Calculated properties

| Crystal | Symmetry | System | Method | Remark | Result |
|---|---|---|---|---|---|
| MgTe | Cmc2₁ | Bi_Te center, +1.5% (10-10) epitaxial strain, dopant fraction 1/16 | GGA-PBEsol | - | net spin moment of the cell 1 μB; largest spin moment on one atom 0.209 μB |
| 2H-AlN | - | neutral V_N center, biaxially strained by +1% in the (0001) plane, cell of 36 atoms | r²SCAN+D3(BJ) | - | net spin moment of the cell 1 μB; largest spin moment on one atom 0.027 μB |
| CsRbNi2Cl6 | P-6m2 | neutral F interstitial, 30-atom cell | r²SCAN+rVV10 | - | net spin moment of the cell 11 μB; largest spin moment on one atom 1.588 μB |
| CsCu2I3 | Cmcm | neutral I vacancy (4-fold site), 24-atom cell | r2SCAN meta-GGA | - | net spin moment of the cell 1 μB; largest spin moment on one atom 0.064 μB |
| orthorhombic perovskite BaPbO₃ | - | N_O center (4-fold site), 8.33% N doping | GGA-PBE | doubtful: the moment doesn't fit the electron count, so bands are partly filled on this k-mesh | net spin moment of the cell 1.178 μB; largest spin moment on one atom 0.681 μB |
| Al₂SiO₅ | Pnnm | Sn_Al center (5-fold site), substituted fraction x = 1/8 | PBE+D3(BJ) | - | net spin moment of the cell 0.994 μB; largest spin moment on one atom 0.706 μB |
| Al2CS | R3m | N substituting for C, under -2% of biaxial strain in the (0001) plane (on the ordered crystal's own axes), 1 in 7 | r2SCAN meta-GGA | doubtful | net spin moment of the cell 0.002 μB; largest spin moment on one atom 0.000 μB |
| Sn₂Ge₃Si₃ | P3m1 | In_Ge center (site 3 of 3), substituted fraction x = 1/12 | GGA-PBEsol | doubtful | net spin moment of the cell 0.244 μB; largest spin moment on one atom 0.013 μB |
| Ge₃Si₃N₈ | R3 | neutral V_N center (next to 1 Ge and 2 Si), periodic cell with 28 atoms | mBJ | - | net spin moment of the cell 1 μB; largest spin moment on one atom 0.229 μB |
| MgZn3F8 | Immm | neutral F vacancy (site 1 of 3), 36-atom cell | GGA-PBEsol | doubtful | net spin moment of the cell 0.111 μB; largest spin moment on one atom 0.005 μB |
| LiSrTiH6 | F-43m | Sn substituting for Ti, 1 in 4 | GGA-PBEsol | - | net spin moment of the cell 4 μB; largest spin moment on one atom 0.940 μB |
| Na₂Cu₂TeO₆ | C2/m | neutral Te_Cu center, periodic cell with 33 atoms | r²SCAN+rVV10 | doubtful: the moment doesn't fit the electron count, so bands are partly filled on this k-mesh | net spin moment of the cell 0.571 μB; largest spin moment on one atom 0.591 μB |
| ZnWO4 | P2/c | neutral W vacancy, 24-atom cell | PBEsol+U | - | net spin moment of the cell 6 μB; largest spin moment on one atom 1.044 μB |
| stishovite (SiO₂) | P4₂/mnm | Ag_Si center, substituted fraction x = 1/8 | r2SCAN meta-GGA | doubtful | net spin moment of the cell 0.500 μB; largest spin moment on one atom 0.206 μB |
| BaZrO₃ | I4/mcm | neutral V_Zr center, periodic cell with 30 atoms | optB88-vdW | - | net spin moment of the cell 3.993 μB; largest spin moment on one atom 0.423 μB |
| TiMoN₂ | P3m1 | O_N center (site 2 of 4), 6.25% O doping | GGA-PBE | doubtful | net spin moment of the cell 0.992 μB; largest spin moment on one atom 0.124 μB |
| GaAlN₂ | Pmc2₁ | neutral V_Al center, periodic cell with 32 atoms | PBE+D3(BJ) | - | net spin moment of the cell 3 μB; largest spin moment on one atom 0.427 μB |
| GaSc₅N₆ | P-6m2 | neutral V_Sc center (site 3 of 3), periodic cell with 36 atoms | optB88-vdW | doubtful: the moment doesn't fit the electron count, so bands are partly filled on this k-mesh | net spin moment of the cell 2.526 μB; largest spin moment on one atom 0.495 μB |
| α-quartz BeF₂ | P3₁21 | neutral V_Be center, periodic cell with 27 atoms | r²SCAN+rVV10 | - | net spin moment of the cell 2 μB; largest spin moment on one atom 0.440 μB |
| Ga₅AlAs₆ | P3m1 | neutral V_As center (site 2 of 6), periodic cell with 36 atoms | GGA-PBEsol | doubtful | net spin moment of the cell 0.249 μB; largest spin moment on one atom 0.022 μB |
| AlBP₂ | P3m1 | Ge_B center (site 3 of 3), substituted fraction x = 1/9 | PBE+D3(BJ) | doubtful | net spin moment of the cell 0.016 μB; largest spin moment on one atom 0.004 μB |
| wurtzite AgBr | - | Te_Br center, substituted fraction x = 1/24 | PBE+D4 | - | net spin moment of the cell 1 μB; largest spin moment on one atom 0.195 μB |
| alpha-HAlO₂ | - | Mg_Al center, 12.5% Mg doping | GGA-PBEsol | doubtful: the moment doesn't fit the electron count, so bands are partly filled on this k-mesh | net spin moment of the cell 0.831 μB; largest spin moment on one atom 0.158 μB |
| 2H-MoSe2 | P63/mmc | neutral H interstitial, 24-atom cell | DFT-LDA | doubtful | net spin moment of the cell 0.000 μB; largest spin moment on one atom 0.000 μB |
| W₂Ni₃Si Laves phase | - | neutral Si_Ni center, periodic cell with 36 atoms | GGA-PBE | doubtful | net spin moment of the cell 1.886 μB |
| Ge₃SiO₈ | P2/m | N_O center (site 3 of 4), 6.25% N doping | GGA-PBE | - | net spin moment of the cell 1 μB |
| alpha-Si₃N₄ | P31c | C_N center (site 1 of 4), substituted fraction x = 1/16 | PBE+D3(BJ) | - | net spin moment of the cell 1 μB; largest spin moment on one atom 0.360 μB |
| BN | - | Si substituting for B in a sheet, 11.1% Si | r2SCAN meta-GGA | - | net spin moment of the cell 1 μB; largest spin moment on one atom 0.098 μB |
| TlBiS₂ | R-3m | neutral Bi_Tl center, biaxially strained by +1.5% in the (0001) plane, cell of 28 atoms | GGA-PBE | doubtful | net spin moment of the cell 0.243 μB; largest spin moment on one atom 0.050 μB |
| Ga4TeSSe2 | P3m1 | I substituting for S, 1 in 4 | PBE+D3(BJ) | doubtful | net spin moment of the cell 0.111 μB; largest spin moment on one atom 0.005 μB |
| ZnGeN₂ | R3m | C_N center (next to 1 Ge and 3 Zn), -0.8% biaxial strain in the (0001) plane (indexed on the ordered cell), 1 in 14 | GGA-PBE | doubtful: the moment doesn't fit the electron count, so bands are partly filled on this k-mesh | net spin moment of the cell 0.677 μB; largest spin moment on one atom 0.130 μB |
| WMoSSe₃ | Pmn2₁ | neutral Mo_S center, periodic cell with 24 atoms | rVV10 | - | net spin moment of the cell 2 μB; largest spin moment on one atom 1.371 μB |